DFT results

crystal; symmetry; system; theory; density of states within about 0.4 eV of the Fermi level [states/eV per atom]
Si3CGe2; P3m1, no. 156; neutral Ge-on-Si antisite (next to 3 C and 1 Ge), 24-site supercell; PBE; 0.123